First-principles data

crystal & symmetry & functional & result \\
\hline
InZrSe$_{3}$ & #148 & DFT (r2SCAN) & vertical energy spacing from the valence band edge to the next band below 0.64 eV; minimum splitting between the top two valence bands near the VBM 0.37 eV; energy separation between the VBM and the opposite-spin valence band edge 0.00 eV \\
ZrIn2 & I41/amd & anisotropic Eliashberg theory in r2SCAN & T$_{c}$ (anisotropic Eliashberg, r2SCAN) 0.0 K \\
ThVO$_{3}$ & #62 & r2SCAN+U & computed lowest direct bandgap 2.16 eV \\
Hf$_{2}$ZrGeO$_{8}$ & #121 & HSEsol & enthalpy of formation -3.24 eV atom⁻¹ \\